## rhombohedral LaAlO$_3$ in R$\bar{3}$c, Mg at the Al position paired with Mg at the Al position
HSE results
remark: the host may rearrange around Mg_Al–Mg_Al(+2); a level of Mg_Al–Mg_Al may be missing
binding energy (positive if they attract) (Mg_Al(+1) + Mg_Al(+1) → Mg_Al–Mg_Al(+2)): 0.49 eV